Computed values

crystal; system; method; remark; potential energy (relative to the slab at rest and the projectile far away) [eV]
fluorinated (-111)-oriented surface of monoclinic-phase HfO2 with fluorine at 18.3 atoms per square nanometre; one impact of a neutral 50 eV Ne atom, straight down the normal, aimed 1.14 Å off the F atom sitting 1.0 Å above the top and 1.30 Å off the Hf atom sitting 0.5 Å below the top, slab at 0 K, at the point of strongest force on the projectile; RPBE on r2SCAN geometries; "not checked against measurements; one trajectory, not a mean"; 23.71
Mo(110) without adsorbates; one impact of a neutral 25 eV Xe atom, impact along the surface normal, target point offset 0.1 Å from the highest Mo, initial lateral distances 0.10 Å to top Mo and 1.47 Å to subsurface Mo (2.1 Å deep), substrate temperature 0 K, at the time of maximum force on the incident particle; DFT (r2SCAN); "not checked against measurements; one trajectory, not a mean"; 12.04
amorphous SiO2 (1.4 free OH nm⁻²); one impact of a neutral 25 eV Kr atom, incident along the normal, aimed at a point 0.1 Å from the highest Si atom, on a line that passes 1.28 Å from O at the top and 1.96 Å from H 0.1 Å above the top, slab at 0 K, at the moment of the greatest force on the projectile; DFT (r2SCAN); "not checked against measurements; one trajectory, not a mean; a learned potential made the glass"; 10.78
reconstructed bare β-Si3N4(0001); one impact of a neutral 25 eV Ar atom, impacting along the normal, in-plane distances 1.78 Å from N (0.8 Å below the top) and 0.46 Å from Si (1.9 Å below the top), at 0 K, when the force on the projectile peaks; PBEsol on r2SCAN geometries; "not checked against measurements; one trajectory, not a mean"; 13.58
Si0.5Ge0.5(100)-(2×1):Cl surface with one Cl bonded to each dimer atom; one impact of a neutral 50 eV Ar atom, polar angle 0°, aim 0.1 Å from highest Si, trajectory clearing Cl at 1.9 Å above the top by 0.64 Å and Si at the top by 0.10 Å, T_slab = 0 K, at F_max on the projectile; RPBE on r2SCAN geometries; "not checked against measurements; one trajectory, not a mean"; 20.68
reconstructed F-terminated amorphous Al2O3; one impact of a neutral 35 eV Ar atom, θ = 0°, impact point 0.1 Å from the topmost atom, F, trajectory 0.07 Å from F sitting 1.3 Å above the top and 0.98 Å from top-level Al, T = 0 K, at the instant of maximum force on the projectile; RPBE on r2SCAN geometries; "not checked against measurements; one trajectory, not a mean; a learned potential made the glass"; 14.10
p(2×2)-reconstructed clean Si(100) with buckled dimers; one impact of a neutral 50 eV Ar atom, incident at 55° from the normal, on a line that passes 1.52 Å from Si 0.7 Å below the top and 1.34 Å from Si 1.4 Å below the top, slab at 0 K, at the moment of the greatest force on the projectile; RPBE on r2SCAN geometries; "not checked against measurements; one trajectory, not a mean"; 22.69